Simulation summary

HISS run on interstitial Cl near the interface of amorphous SiO2 on amorphous InGaZnO4, 0.1 Å into the amorphous InGaZnO4 from interface 2, bonded to 1 O at charge +1, bonded to 1 In + 1 Si at charge -1 (remark: one site in one model; shallow levels aren't counted) finished: equilibrium charge state for E_F = E_VBM of a-InGaZnO4 = 1 e, stable defect charge for the Fermi level at the bottom of the conduction band of amorphous InGaZnO4 = -1 e
DFT-r2SCAN run on V_Ga + 3H complex near the amorphous Al2O3/amorphous InGaZnO4 interface, a-InGaZnO4 side of interface 1, d = 2.2 Å (remark: one site in one model; shallow levels aren't counted; the passivant doesn't stay bonded at the defect; the defect moves or rebonds away from this site; includes a wider rearrangement of the stack; its depth differs with its charge) finished: equilibrium charge state for E_F = E_VBM of a-InGaZnO4 = 2 e, stable defect charge for the Fermi level at the bottom of the conduction band of amorphous InGaZnO4 = 0.00 e